amorphous InGaZnO_x (In/Ga/Zn molar ratio 5/1/6), In atom (bonded to 5 O and 1 H; to 5 O without the defect; 2.23 Å from the defect) at an O vacancy holding two H (charge 0; as two H on metals; the missing O was bonded to 1 In and 3 Zn; nearest metals Zn at 1.9 Å, Zn at 1.9 Å, In at 2.1 Å, Zn at 2.2 Å and In at 3.6 Å)
functional: LAK on r²SCAN geometries
remark: such values missed their lab check, which had only other elements; a learned potential made the glass
¹¹⁵In NQCC (C_Q): 162 MHz

amorphous InGaZnO4, In atom (with a share of the trapped electrons; neighbours O at 2.09, 2.13 and 2.17 Å; nearest metal Ga at 2.73 Å; 1.41 Å from the defect) at an O vacancy (charge 0; the missing O was bonded to 2 In and 1 Ga; nearest metals In at 1.4 Å, Ga at 1.7 Å, In at 2.2 Å, Ga at 3.7 Å and Ga at 3.7 Å)
functional: HSE06 on r²SCAN geometries
remark: such values missed their lab check, which had only other elements; a learned potential made the glass
¹¹⁵In NQCC (C_Q): -211 MHz
electric field gradient asymmetry parameter: 0.62

amorphous InGaZnO_x (In/Ga/Zn molar ratio 4/1/1), In atom (bonded to 5 O at 2.10 to 2.23 Å), quenched structure 3, no defects
functional: r2SCAN meta-GGA
remark: such values missed their lab check, which had only other elements; a learned potential made the glass
¹¹⁵In NQCC (C_Q): 292 MHz
electric field gradient asymmetry parameter: 0.55

amorphous InGaZnO_x (In/Ga/Zn molar ratio 1/4/1), In atom (bonded to 5 O at 2.09 to 2.25 Å), quenched structure 1, no defects
functional: r2SCAN meta-GGA
remark: such values missed their lab check, which had only other elements; a learned potential made the glass; the sign means little, as η is near 1
¹¹⁵In NQCC (C_Q): -243 MHz
electric field gradient asymmetry parameter: 0.98

amorphous In-Ga-O with In:Ga = 1:1, In atom (with a share of the trapped electrons; neighbours O at 2.10, 2.13, 2.28, 2.28 and 2.40 Å; nearest metal Ga at 2.76 Å; 1.99 Å from the defect) at an O vacancy (charge 0; the missing O was bonded to 3 In and 1 Ga; nearest metals Ga at 1.7 Å, In at 2.0 Å, In at 2.5 Å, In at 2.7 Å and In at 3.2 Å)
functional: r2SCAN meta-GGA
remark: such values missed their lab check, which had only other elements; a learned potential made the glass; it may ionize in a larger cell; the sign means little, as η is near 1
¹¹⁵In NQCC (C_Q): -268 MHz
electric field gradient asymmetry parameter: 0.89

amorphous In-Zn oxide (In:Zn = 1:5), In atom (bonded to 5 O at 2.08 to 2.22 Å), defect-free, quenched sample 1
functional: HSE06 on r²SCAN geometries
remark: such values missed their lab check, which had only other elements; a learned potential made the glass
¹¹⁵In NQCC (C_Q): 304 MHz

amorphous InGaZnO_x (In/Ga/Zn molar ratio 4/2/3), In atom (bonded to 6 O; 3.80 Å from the defect) at interstitial H (charge -1; as H on metal; nearest metals Zn at 1.7 Å, Zn at 1.8 Å, In at 2.4 Å, In at 3.2 Å and Ga at 3.2 Å)
functional: HSE06 on r²SCAN geometries
remark: such values missed their lab check, which had only other elements; a learned potential made the glass; usually not the lowest form at this charge; includes a lasting rearrangement of the glass
¹¹⁵In NQCC (C_Q): 136 MHz

amorphous In-Ga-Zn oxide (In:Ga:Zn = 2:1:1), In atom (neighbours O at 1.97, 2.04, 2.07 and 2.23 Å; nearest metal In at 3.16 Å; 2.47 Å from the defect) at an O vacancy (charge +2; the missing O was bonded to 2 In and 1 Zn; nearest metals In at 2.5 Å, In at 2.5 Å, Zn at 2.6 Å, Ga at 2.7 Å and Ga at 3.4 Å)
functional: LAK on r²SCAN geometries
remark: such values missed their lab check, which had only other elements; a learned potential made the glass
¹¹⁵In NQCC (C_Q): 459 MHz
electric field gradient asymmetry parameter: 0.88

amorphous InGaZnO_x (In/Ga/Zn molar ratio 2/1/2), In atom (neighbours O at 2.12, 2.14, 2.20 and 2.38 Å; H at 1.74 Å; nearest metal Zn at 3.10 Å; 1.74 Å from the defect) at an O vacancy holding one H (charge -1; as H on metal; the missing O was bonded to 3 In; nearest metals In at 2.1 Å, In at 2.1 Å, In at 2.2 Å, Ga at 3.3 Å and In at 3.3 Å)
functional: LAK on r²SCAN geometries
remark: such values missed their lab check, which had only other elements; a learned potential made the glass; metals trap two of the electrons, and in HSE06 such forms are almost never as stable as charge +1
¹¹⁵In NQCC (C_Q): 255 MHz
electric field gradient asymmetry parameter: 0.84

amorphous-phase In$_2$O$_3$, In atom (bonded to 5 O; 3.55 Å from the defect) at interstitial H (charge -1; as a hydroxyl; nearest metals In at 2.6 Å, In at 2.7 Å, In at 2.8 Å, In at 2.9 Å and In at 2.9 Å)
functional: HSE06 on r²SCAN geometries
remark: such values missed their lab check, which had only other elements; a learned potential made the glass; it may ionize in a larger cell; metals trap two of the electrons, and in HSE06 such forms are almost never as stable as charge +1; includes a lasting rearrangement of the glass
¹¹⁵In NQCC (C_Q): 287 MHz

amorphous In-Zn-O with In:Zn = 1:1, In atom (bonded to 6 O; 3.73 Å from the defect) at an O vacancy holding one H (charge -1; as H on metal; the missing O was bonded to 2 In and 1 Zn; nearest metals In at 1.6 Å, In at 1.8 Å, Zn at 2.3 Å, In at 3.2 Å and In at 3.3 Å)
functional: r2SCAN meta-GGA
remark: such values missed their lab check, which had only other elements; a learned potential made the glass; the structure isn't a minimum in HSE06; it may ionize in a larger cell; metals trap two of the electrons, and in HSE06 such forms are almost never as stable as charge +1
¹¹⁵In NQCC (C_Q): 237 MHz
electric field gradient asymmetry parameter: 0.53

amorphous In-Zn oxide (In:Zn = 2:1), In atom (bonded to 4 O; 2.19 Å from the defect) at an O vacancy (charge +2; the missing O was bonded to 3 In; nearest metals In at 2.2 Å, In at 2.2 Å, In at 2.8 Å, In at 3.3 Å and In at 3.6 Å)
functional: HSE06 on r²SCAN geometries
remark: such values missed their lab check, which had only other elements; a learned potential made the glass; includes a lasting rearrangement of the glass
¹¹⁵In NQCC (C_Q): 384 MHz

amorphous In-Ga-O with In:Ga = 3:1, In atom (bonded to 6 O; 3.58 Å from the defect) at interstitial H (charge +1; as a hydroxyl; nearest metals In at 2.7 Å, In at 2.8 Å, In at 2.8 Å, In at 3.0 Å and In at 3.0 Å)
functional: HSE06 on r²SCAN geometries
remark: such values missed their lab check, which had only other elements; a learned potential made the glass; includes a lasting rearrangement of the glass; the sign means little, as η is near 1
¹¹⁵In NQCC (C_Q): 215 MHz

amorphous InGaZnO_x (In/Ga/Zn molar ratio 2/1/3), In atom (bonded to 5 O at 2.07 to 2.23 Å), quenched structure 2, no defects
functional: HSE06 on r²SCAN geometries
remark: such values missed their lab check, which had only other elements; a learned potential made the glass
¹¹⁵In NQCC (C_Q): 381 MHz

amorphous InGaZnO_x (In/Ga/Zn molar ratio 3/2/1), In atom (bonded to 6 O; 3.49 Å from the defect) at interstitial H (charge -1; as H on metal; nearest metals In at 1.9 Å, In at 2.0 Å, Ga at 2.8 Å, Ga at 3.0 Å and In at 3.5 Å)
functional: HSE06 on r²SCAN geometries
remark: such values missed their lab check, which had only other elements; a learned potential made the glass; the structure isn't a minimum in HSE06; usually not the lowest form at this charge
¹¹⁵In NQCC (C_Q): 144 MHz

amorphous In-Ga-O with In:Ga = 2:1, In atom (bonded to 5 O; 3.39 Å from the defect) at an O vacancy (charge 0; the missing O was bonded to 2 In and 1 Ga; nearest metals In at 1.7 Å, In at 1.7 Å, Ga at 2.6 Å, Ga at 3.1 Å and Ga at 3.3 Å)
functional: HSE06 on r²SCAN geometries
remark: such values missed their lab check, which had only other elements; a learned potential made the glass; it may ionize in a larger cell
¹¹⁵In NQCC (C_Q): 316 MHz

amorphous InGaZnO_x (In/Ga/Zn molar ratio 5/1/3), In atom (bonded to 5 O; 2.82 Å from the defect) at an O vacancy (charge +2; the missing O was bonded to 3 In and 1 Zn; nearest metals In at 2.3 Å, In at 2.7 Å, Zn at 2.7 Å, In at 2.8 Å and In at 3.4 Å)
functional: r2SCAN meta-GGA
remark: such values missed their lab check, which had only other elements; a learned potential made the glass; includes a lasting rearrangement of the glass
¹¹⁵In NQCC (C_Q): -326 MHz
electric field gradient asymmetry parameter: 0.58

amorphous In-Zn-O with In:Zn = 5:1, In atom (bonded to 6 O at 2.12 to 2.53 Å), quenched structure 1, no defects
functional: HSE06 on r²SCAN geometries
remark: such values missed their lab check, which had only other elements; a learned potential made the glass
¹¹⁵In NQCC (C_Q): 285 MHz

amorphous In-Ga-O with In:Ga = 1:2, In atom (with a share of the trapped electrons; neighbours O at 2.11, 2.14 and 2.20 Å; nearest metal Ga at 2.69 Å; 3.51 Å from the defect) at interstitial H (charge -1; as a hydroxyl; nearest metals Ga at 2.5 Å, In at 2.6 Å, Ga at 2.6 Å, In at 2.8 Å and Ga at 2.9 Å)
functional: r2SCAN meta-GGA
remark: such values missed their lab check, which had only other elements; a learned potential made the glass; metals trap two of the electrons, and in HSE06 such forms are almost never as stable as charge +1; includes a lasting rearrangement of the glass
¹¹⁵In NQCC (C_Q): -332 MHz
electric field gradient asymmetry parameter: 0.41

amorphous InGaZnO_x (In/Ga/Zn molar ratio 1/3/6), In atom (bonded to 5 O; 2.57 Å from the defect) at interstitial H (charge +1; as a hydroxyl; nearest metals Ga at 2.4 Å, In at 2.6 Å, In at 2.6 Å, Zn at 2.7 Å and Zn at 2.9 Å)
functional: r2SCAN meta-GGA
remark: such values missed their lab check, which had only other elements; a learned potential made the glass
¹¹⁵In NQCC (C_Q): 229 MHz
electric field gradient asymmetry parameter: 0.45

amorphous In-Ga-Zn oxide (In:Ga:Zn = 3:1:1), In atom (bonded to 6 O; 2.90 Å from the defect) at interstitial H (charge +1; as a hydroxyl; nearest metals Ga at 2.5 Å, Zn at 2.6 Å, In at 2.7 Å, In at 2.9 Å and In at 3.1 Å)
functional: r2SCAN meta-GGA
remark: such values missed their lab check, which had only other elements; a learned potential made the glass
¹¹⁵In NQCC (C_Q): -227 MHz
electric field gradient asymmetry parameter: 0.23

amorphous In-Ga-Zn oxide (In:Ga:Zn = 3:1:2), In atom (bonded to 5 O at 2.09 to 2.34 Å), defect-free, quenched sample 5
functional: r2SCAN meta-GGA
remark: such values missed their lab check, which had only other elements; a learned potential made the glass; the sign means little, as η is near 1
¹¹⁵In NQCC (C_Q): 172 MHz
electric field gradient asymmetry parameter: 0.90

amorphous InGaZnO_x (In/Ga/Zn molar ratio 1/3/2), In atom (bonded to 5 O; 3.69 Å from the defect) at interstitial H (charge -1; as H on metal; nearest metals Zn at 1.6 Å, Ga at 2.2 Å, Zn at 2.7 Å, Ga at 2.9 Å and In at 3.0 Å)
functional: r2SCAN meta-GGA
remark: such values missed their lab check, which had only other elements; a learned potential made the glass; usually not the lowest form at this charge
¹¹⁵In NQCC (C_Q): 240 MHz
electric field gradient asymmetry parameter: 0.51

amorphous InGaZnO_x (In/Ga/Zn molar ratio 2/2/1), In atom (bonded to 6 O at 2.09 to 2.43 Å), quenched structure 1, no defects
functional: r2SCAN meta-GGA
remark: such values missed their lab check, which had only other elements; a learned potential made the glass; the sign means little, as η is near 1
¹¹⁵In NQCC (C_Q): -166 MHz
electric field gradient asymmetry parameter: 0.95